CoCdAs (space group P4/nmm); PBEsol; length of lattice vector a: 4.016 Å; length of lattice vector c: 5.980 Å
ZrPCl (space group P3m1, No. 156); HSE06@PBE; calculated E<sub>gap</sub>: 2.51 eV